At the PET-OMat-S (machine-learned potential) level, the O_{i}^{0} defect in rutile germanium dioxide (P42/mnm, #136) (Ge-rich chemical potentials, 24 atoms per supercell, biaxial ε∥ = -2% in (001)) shows an E_f of 6.35 eV. At the SevenNet-l3i5 (machine-learned potential) level, the V_{O}^{0} defect (site 2 of 2) in rhombohedral Ga3InO6 (R3, #146) (supercell size: 40 atoms, reference: pure elements) shows an E_f of 4.10 eV. At the MACE-MPA-0 (machine-learned potential) level, a neutral In-on-Ag antisite in alpha′-Ag3In (Pm-3m) (32-atom cell, Ag-rich) shows an E_f of 0.40 eV. According to PET-MAD-S 1.6 (machine-learned potential), the V_{Ga}^{0} defect in B2 GaNi (Pm-3m, #221) (32-atom supercell, Ga-rich conditions) has an E_f of 1.28 eV. According to PET-OMat-S (machine-learned potential), the Sn_{i}^{0} defect in orthorhombic SnSi3 (Pmma, #51) (32-atom supercell, Si-rich conditions) has an E_f of 1.53 eV. According to DFT-PBEsol, the V_{Se}^{0} defect (next to 3 Ge and 3 Se) in rhombohedral GeSb2Se4 (R-3m, #166) (supercell size: 28 atoms, reference: pure elements) has an E_f of 0.58 eV. At the DFT (LDA) level, a neutral Ga-on-As antisite (next to 3 Ga and 1 In) in InGa2SbAs2 (P3m1) (24-atom cell, from the pure elements) shows an E_f of 1.37 eV. At the BLYP level, the Al_{i}^{0} defect in trigonal AlInN2 (P3m1, #156) (supercell size: 36 atoms, reference: pure elements) (remark: doubtful: it includes the strain energy of another functional's geometry) shows an E_f of 5.07 eV. According to PBE+D3(BJ), the V_{Te}^{0} defect (site 5 of 6) in monoclinic InSb3Te6 (Cm, #8) (supercell size: 30 atoms, reference: pure elements) has an E_f of 1.59 eV. At the DFT-r2SCAN level, the V_{O}^{0} defect (site 8 of 11) in monoclinic Ta2O5 (tantalum pentoxide) (Cm, #8) (42-atom supercell, O-rich conditions) shows an E_f of 5.33 eV. According to MS2, the Al_{In}^{0} defect (next to 4 As) in monoclinic Al2In3P2As3 (Cm, #8) (supercell size: 30 atoms, reference: pure elements) (remark: doubtful: it includes the strain energy of another functional's geometry) has an E_f of -0.72 eV. According to DFT-r2SCAN, the V_{S}^{0} defect (site 1 of 6) in monoclinic SnPS3 (Pc, #7) (supercell size: 40 atoms, reference: pure elements) has an E_f of 1.25 eV. According to MACE-MPA-0 (machine-learned potential), a neutral Sc vacancy (site 1 of 2) in Sc4AlN5 (C2/m) (30-atom cell, from the pure elements) has an E_f of 7.77 eV. According to AM05, the V_{Hf}^{0} defect in orthorhombic ZrHfN (Pmn21, #31) (supercell size: 24 atoms, reference: pure elements) (remark: doubtful: it includes the strain energy of another functional's geometry) has an E_f of 4.33 eV. At the SevenNet-l3i5 (machine-learned potential) level, the N_{C}^{0} defect in trigonal Zr2Hf2CN3 (P-3m1, #164) (supercell size: 32 atoms, reference: pure elements) shows an E_f of -1.93 eV. According to DFT-PBEsol, the V_{As}^{0} defect (site 3 of 6) in triclinic GaInAs2 (P1, #1) (supercell size: 24 atoms, reference: pure elements) has an E_f of 2.47 eV. According to PET-OMat-S+D3(BJ) (machine-learned potential), the V_{Se}^{0} defect in Janus SnSSe ((0001) biaxial strain ε = +0.8%, 27-atom cell, relative to the pure elements) has an E_f of 1.66 eV. At the PBE+D3 level, a neutral Al vacancy in In3Al2P5 (Imm2) (30-atom cell, from the pure elements) (remark: doubtful: it includes the strain energy of another functional's geometry) shows an E_f of 4.88 eV. According to DFT-PBE, a neutral Ti vacancy in TiWAl4 (Amm2) (36-atom cell, from the pure elements) has an E_f of 1.83 eV. At the PET-OMat-S (machine-learned potential) level, the V_{Ba}^{0} defect in monoclinic Pd2BaAs2 (P2/m, #10) (supercell size: 30 atoms, reference: pure elements) (remark: doubtful: it relaxed to a cell whose proportions differ from the given one's by over 8%) shows an E_f of 3.41 eV. According to DFT-PBEsol, the B_{i}^{0} defect in orthorhombic AgAu2Pt3 (Amm2, #38) (supercell size: 36 atoms, reference: pure elements) has an E_f of -0.01 eV. At the r2SCAN+D4 level, the Li_{i}^{0} defect in rhombohedral antimony selenide (R-3m, #166) (35-atom supercell, Se-rich conditions) (remark: doubtful: it includes the strain energy of another functional's geometry) shows an E_f of -0.97 eV. At the SCAN level, a neutral Be vacancy (site 2 of 4) in CdBe4S3Se2 (Cm) (30-atom cell, from the pure elements) (remark: doubtful: it includes the strain energy of another functional's geometry) shows an E_f of 4.10 eV. At the DFT-r2SCAN level, the Na_{i}^{0} defect in trigonal PtNa2C2 (P-3m1, #164) (supercell size: 30 atoms, reference: pure elements) (remark: doubtful) shows an E_f of -0.23 eV. At the LAK level, a neutral Sr vacancy in MgCu2-type SrAl2 (Fd-3m) (24-atom cell, Al-rich) (remark: doubtful: it includes the strain energy of another functional's geometry) shows an E_f of 1.24 eV. According to revPBE, the H_{i}^{0} defect in hexagonal Ta3CN2 (P-6m2, #187) (supercell size: 24 atoms, reference: pure elements) (remark: doubtful: it includes the strain energy of another functional's geometry) has an E_f of 0.04 eV. According to DFT-PBEsol, a neutral Re vacancy (site 2 of 2) in ZrRe2 (P63/mmc) (36-atom cell, Zr-rich) (remark: doubtful: it includes the strain energy of another functional's geometry) has an E_f of 3.23 eV. At the DFT-r2SCAN level, the V_{P}^{0} defect (site 3 of 3) in monoclinic Al5P3As2 (Cm, #8) (supercell size: 30 atoms, reference: pure elements) (remark: doubtful: it includes the strain energy of another functional's geometry) shows an E_f of 4.76 eV. At the DFT-PBEsol level, a neutral C vacancy in dolomite CaMgC2O6 (R-3) (40-atom cell, from the pure elements) shows an E_f of 10.02 eV. At the PET-MAD-S 1.6+D3(BJ) (machine-learned potential) level, the Se_{W}^{0} defect in trigonal MoWS2Se2 (P3m1, #156) (supercell size: 24 atoms, reference: pure elements) shows an E_f of 5.46 eV. At the MACE-MPA-0 (machine-learned potential) level, a neutral Ga-on-Sc antisite in ScGaN2 (R-3m) (28-atom cell, from the pure elements) shows an E_f of 3.89 eV. According to DFT-PBEsol, a neutral H interstitial in wurtzite GaN (P63mc) (under +2% of biaxial strain in the (0001) plane, 36-atom cell, Ga-rich) has an E_f of 2.51 eV.